DFT results

Hf2TaB6 [P6/mmm]
functional: PET-MAD-S 1.6 (machine-learned potential)
E_form: -1.0 eV atom⁻¹

Pd9Ni2Se [P4/mmm, no. 123]
functional: MACE-MPA-0 (machine-learned potential)
E_form: 0.0 eV atom⁻¹

Gd2NiAl4Si2 [I4/mmm, no. 139]
functional: r2SCAN
remark: doubtful: it includes the strain energy of another functional's geometry
E_form: -0.6 eV atom⁻¹

Hf5In2N3 [R-3m, no. 166]
functional: BEEF-vdW
remark: doubtful: it includes the strain energy of another functional's geometry
E_form: -1.1 eV atom⁻¹

NaNbO3 [P4mm]
functional: RPA@r2SCAN
E_form: -2.6 eV atom⁻¹
expt.: NaNbO3 (orthorhombic, Pbcm): formation enthalpy -1287 kJ/mol, or -2.668 eV/atom (298 K)

BaNbP2 [R-3m, no. 166]
functional: LAK
remark: doubtful: it includes the strain energy of another functional's geometry
E_form: -0.8 eV atom⁻¹

La4AsTe7 [P-4m2, no. 115]
functional: SevenNet-0 (machine-learned potential)
E_form: -1.4 eV atom⁻¹

RhCu2Al4 [Cmmm, no. 65]
functional: optB86b-vdW
remark: doubtful: it includes the strain energy of another functional's geometry
E_form: -0.5 eV atom⁻¹

V2Ni3Zn [P4/mmm, no. 123]
functional: PET-OMat-S (machine-learned potential)
E_form: -0.2 eV atom⁻¹

MgAu2Ga [Fm-3m]
functional: PET-OMat-S (machine-learned potential)
E_form: -0.4 eV atom⁻¹

UAu2Ge2 [I4/mmm, no. 139]
functional: LDA
remark: not the ground state; doubtful: it includes the strain energy of another functional's geometry
E_form: 0.0 eV atom⁻¹

AgAlTiSe4 [I-4]
functional: r2SCAN
E_form: -0.9 eV atom⁻¹

BaRh2Sn [R-3m, no. 166]
functional: r2SCAN
E_form: -0.5 eV atom⁻¹

BaPbAg2Te2F2 [P4mm, no. 99]
functional: LDA
E_form: -1.6 eV atom⁻¹

SrMgNi2Si2 [P-3m1, no. 164]
functional: OFR2
remark: doubtful: it includes the strain energy of another functional's geometry
E_form: -0.5 eV atom⁻¹

MgS2O7 [P-1, no. 2]
functional: r2SCAN
remark: doubtful: it includes the strain energy of another functional's geometry
E_form: -1.8 eV atom⁻¹

WPt4Ni3 [I4/mmm, no. 139]
functional: r2SCAN
E_form: -0.2 eV atom⁻¹

Mg3Y3RhCuZn [P-62c, no. 190]
functional: MS-B86bl
remark: doubtful: it includes the strain energy of another functional's geometry
E_form: -0.4 eV atom⁻¹

TiV2CN2 [I4/mmm]
functional: PET-OMat-S (machine-learned potential)
E_form: -1.0 eV atom⁻¹

Cd2Hg4Se3Te3 [P3m1, no. 156]
functional: PBEsol
E_form: -0.3 eV atom⁻¹

MnFe3Te4 [P-42m, no. 111]
functional: PET-OMat-S (machine-learned potential)
E_form: 0.1 eV atom⁻¹

BeZn4Se5 [I-4]
functional: PBEsol+D3(BJ)
E_form: -0.6 eV atom⁻¹

Ti3TaIn2C2 [P3m1, no. 156]
functional: PBEsol
E_form: -0.7 eV atom⁻¹

TaMn4Al3 [P4/mmm, no. 123]
functional: AM05
remark: doubtful: it includes the strain energy of another functional's geometry
E_form: -0.2 eV atom⁻¹